DFT results

[rev-vdW-DF2+U] Ba2FeTaO6 [P4/mmm], -3% biaxial strain in the (001) plane (remark: not the ground state): net moment = 0.50 μB per atom
[PBE+U] KV4O9 (potassium vanadium oxide) [Pmn2_1]: net moment = 0.21 μB per atom
[rev-vdW-DF2] WVSeTe3 [P3m1], biaxial ε∥ = -1.2%, (0001) plane: net moment = 0.14 μB per atom
[DFT (PBE)] Mn-Cu-Bi compound MnCu7Bi4 [Amm2]: net moment = 0.28 μB per atom
[DFT (PBEsol)] NdLiOS [P4/nmm]: net moment = 0.75 μB per atom
[DFT (PBEsol)] Li3Ni3TeO8 [R-3m], ε_biax = -2.4% in the (0001) plane, all other strains zero: net moment = 0.33 μB per atom
[HSE06+D3(BJ)] VOCl [Pmmn]: net moment = 0.67 μB per atom
[DFT (r2SCAN)] VS2, sheet, +3% biaxial strain in its plane: net moment = 0.33 μB per atom
[DFT (PBE)] A15 V3Ga [Pm-3n], +2% biaxial strain in the (001) plane: net moment = 0.00 μB per atom
[DFT (r2SCAN)] Ag2Ni2O3 [P212121]: net moment = 0.00 μB per atom
[DFT (PBEsol)] Os-Hg-Pb compound Os4HgPb [P-6m2]: net moment = 0.26 μB per atom
[DFT (PBE)] LiCoF4 (lithium cobalt fluoride) [P2_1/c], [010] axis strained by +2%, remaining dimensions unchanged: net moment = 0.00 μB per atom
[DFT (PBEsol)] SrEuTi2O6 (strontium europium titanium oxide) [Fm-3m], at p = 3 GPa: net moment = 0.68 μB per atom
[PBE+U] Li4Fe2OF8 [Cc]: net moment = 0.00 μB per atom
[DFT-LDA] ordered ScVGe0.5Si0.5 [P4mm], uniaxial [100] strain of +2%: net moment = 0.00 μB per atom
[rev-vdW-DF2] MoSn2S6 (molybdenum tin sulfide) [C2/m], uniaxial [100] strain of +2%: net moment = 0.07 μB per atom